When a 2D sheet of Hf₂S₃Te is calculated with DFT (r2SCAN), the lattice parameter a is 3.732 Å, the cell length b is 6.450 Å and the distance between the outermost atomic planes is 3.282 Å.